Mo3TaS7Te in No. 8; PBE+D3(BJ); DOS within ~0.4 eV of E_F 0.258 states/eV per atom
GaMo4Se8 in No. 216; LAK (remark: doubtful); DOS within ~0.4 eV of E_F 0.335 states/eV per atom; spin polarisation near the Fermi level -57.40 %
NbW2TiS8 in No. 156, (0001)-plane biaxial strain: -1%; GFN1-xTB (tight binding); DOS within ~0.4 eV of E_F 0.472 states/eV per atom; E_strained − E_unstrained 1.904 meV per atom; average in-plane stress (σ_xx + σ_yy)/2 (tensile > 0) -2.045 GPa
TaMo3S8 in Pmm2, -2.4% uniaxial strain along [001], other dimensions held; GFN1-xTB (tight binding) (remark: doubtful: it relaxed to a cell whose proportions differ from the given one's by over 8%); DOS within ~0.4 eV of E_F 0.294 states/eV per atom; E_strained − E_unstrained 5.143 meV per atom; axial stress under uniaxial loading (tensile positive) -4.052 GPa
Sc in No. 191; r²SCAN; DOS within ~0.4 eV of E_F 1.679 states/eV per atom; Hill shear modulus 31.60 GPa; Young's modulus (Voigt–Reuss–Hill average) 79.61 GPa; energy relative to hcp 43.54 meV per atom; Voigt-Reuss-Hill Poisson ratio ν_VRH 0.260; longitudinal wave speed c_L in a polycrystal 5.668 km/s [measured: Sc (P63/mmc): shear modulus = 29.4 GPa (298 K), Young's modulus = 75.5 GPa (296 K, low reliability), longitudinal speed of sound = 5.57 km/s; Sc (hcp, α, P63/mmc): Poisson's ratio = 0.279 (298 K)]
Hf2S2SeTe in No. 8, under +0.75% shear between [010] and [100]; LDA; DOS within ~0.4 eV of E_F 0.184 states/eV per atom; E_strained − E_unstrained 0.074 meV per atom; shear stress σ_s 0.140 GPa
Co2BaAsPO8 in No. 146, (0001)-plane biaxial strain: -3%; LDA (remark: doubtful); DOS within ~0.4 eV of E_F 0.298 states/eV per atom; spin polarisation near the Fermi level -98.57 %
Ga2NI in P3m1; rev-vdW-DF2; DOS within ~0.4 eV of E_F 0.313 states/eV per atom
Sn2CdSe2Te in No. 5, 50% unlike-species pairs, C2 ordering; LDA (VWN); DOS within ~0.4 eV of E_F 0.172 states/eV per atom
Si8C3Ge5 in No. 8, (001)-plane biaxial strain: +1.2%; GFN1-xTB (tight binding); DOS within ~0.4 eV of E_F 0.176 states/eV per atom; E_strained − E_unstrained 3.289 meV per atom; average in-plane stress (σ_xx + σ_yy)/2 (tensile > 0) 2.279 GPa
Co4RuSi10 in No. 166, uniaxial strain ∥ [0001]: +3%; PBE; DOS within ~0.4 eV of E_F 0.364 states/eV per atom; E_strained − E_unstrained 6.432 meV per atom; axial stress under uniaxial loading (tensile positive) 5.567 GPa
TiZr2HfN4 in No. 25, 46% unlike-species pairs, Pmm2 ordering; PBE; DOS within ~0.4 eV of E_F 0.299 states/eV per atom
WNbSe4 in No. 164, (0001) in-plane biaxial strain of -2.4%, no out-of-plane cell relaxation; r2SCAN+D3(BJ); DOS within ~0.4 eV of E_F 0.383 states/eV per atom; E_strained − E_unstrained 18.19 meV per atom; average in-plane stress (σ_xx + σ_yy)/2 (tensile > 0) -5.867 GPa
HfOs2 in P63/mmc; r²SCAN; DOS within ~0.4 eV of E_F 0.826 states/eV per atom
CSi2 in P3m1; PBEsol; DOS within ~0.4 eV of E_F 0.328 states/eV per atom
Ta3Nb4N7 in C2/m, at 6 GPa; LDA; DOS within ~0.4 eV of E_F 0.372 states/eV per atom
WTaSe4 in No. 12, +3% strain along [001], no Poisson relaxation; vdW-DF (remark: doubtful); DOS within ~0.4 eV of E_F 0.454 states/eV per atom
ZrLi7O6 in No. 146; r²SCAN; DOS within ~0.4 eV of E_F 0.397 states/eV per atom
Ni3CoSi8 in No. 166; LAK; DOS within ~0.4 eV of E_F 0.188 states/eV per atom
pyrite-type CoTe2; rev-vdW-DF2; DOS within ~0.4 eV of E_F 0.700 states/eV per atom; energy difference ΔE with respect to the Pnnm phase 3.96 meV per atom
Mg9Co2K in No. 191, with the lattice vectors of KCo2In9; optB88-vdW; DOS within ~0.4 eV of E_F 0.698 states/eV per atom
Nb4O5S5 in No. 2; PBEsol (remark: doubtful); DOS within ~0.4 eV of E_F 0.243 states/eV per atom
Cr4CaS8 in No. 166, ferromagnetic (10-10) planes stacked antiferromagnetically; PBE; DOS within ~0.4 eV of E_F 0.478 states/eV per atom; largest local spin magnetic moment μ_spin 2.444 μB
Al3In2CuO8 in No. 8; PBEsol (remark: doubtful); DOS within ~0.4 eV of E_F 0.110 states/eV per atom
SnCoRu2 in No. 221; r²SCAN; DOS within ~0.4 eV of E_F 0.763 states/eV per atom; spin polarisation near the Fermi level -41.29 %; largest local spin magnetic moment μ_spin 2.398 μB
TaNbP2 in Cm; r²SCAN; DOS within ~0.4 eV of E_F 0.477 states/eV per atom
Nb2ZrHf3N6 in No. 156, (0001) in-plane biaxial strain of +2.4%, no out-of-plane cell relaxation; PBE; DOS within ~0.4 eV of E_F 0.410 states/eV per atom; average in-plane stress (σ_xx + σ_yy)/2 (tensile > 0) 13.32 GPa
W2NbTaS8 in No. 65, under +1.5% shear between [001] and [100]; PBE; DOS within ~0.4 eV of E_F 0.436 states/eV per atom
NbW3S4Te4 in No. 156, (0001)-plane biaxial strain: -1.2%; r2SCAN+D3(BJ) (remark: doubtful); DOS within ~0.4 eV of E_F 0.251 states/eV per atom
TaNbN2 in P3m1; WC; DOS within ~0.4 eV of E_F 0.299 states/eV per atom
gamma-Fe2SiO4 in No. 227; AM05; DOS within ~0.4 eV of E_F 0.412 states/eV per atom; spin polarisation near the Fermi level -99.68 %; largest local spin magnetic moment μ_spin 3.582 μB [measured: Fe2SiO4 (fayalite, Pnma): ordered moment = 3.88 μB (for Fe, 10 K, M1 site, canted, neutron diffraction)]
TiMoN in Imma; r²SCAN; DOS within ~0.4 eV of E_F 0.549 states/eV per atom